First-principles data

PBEsol predicts that BeZnS2 (space group P3m1) has a zero-frequency electronic refractive index (directional average) of 2.386 and a ne − no of 0.064.
PBEsol gives ordered Mg0.5Zn0.5Se (space group P3m1, No. 156) a zero-frequency electronic refractive index (directional average) of 2.443.
PBEsol gives Mg2CaAs2 (space group P-3m1, No. 164) (at 2 GPa) a zero-frequency electronic refractive index (directional average) of 3.022.
PBEsol gives half-Heusler titanium cobalt antimonide ((001)-plane biaxial strain: -1.2%) a zero-frequency electronic refractive index (directional average) of 4.434.
PBEsol predicts that cadmium zirconate (space group R-3, No. 148) has a zero-frequency electronic refractive index (directional average) of 2.212 and a ne − no of -0.114.
PBEsol predicts that AlGa2ScN4 (space group P-4m2, No. 115) has a zero-frequency electronic refractive index (directional average) of 2.443 and a ne − no of 0.012.